Calculated properties

| crystal | symmetry | case | method | remark | calculated energy gap [eV] |
|---|---|---|---|---|---|
| Au2Zn4GeSi | P-6m2 | - | SOGGA | - | 0.00 |
| palmierite-type Ba3Nb2O8 | - | - | HSE | - | 6.14 |
| Rb3TeF | Pm-3m, #221 | under biaxial strain of +3% in the (001) plane, other dimensions fixed | DD-r2SCANH+SOC | - | 3.68 |
| In5AlAs3P3 | P3m1, #156 | - | WC | doubtful: the gap is so narrow that the bands may be crossed or inverted | 0.12 |